First-principles data

PBEsol on HSE06 geometries predicts that the complex formed by an As-on-Ga antisite defect and a B atom occupying a Ga lattice site in zinc-blende gallium(III) arsenide (charge +1, spin 1/2, about Cs symmetry, nucleus: As with 1 B at 2.14 Å and 3 Ga at 2.49 Å, 3.43 Å from the atom with the most spin) has a quadrupole coupling eQVzz/h of ⁷⁵As of 29.2 MHz and a net spin on the atom (in its Voronoi cell) of 0.021 electrons.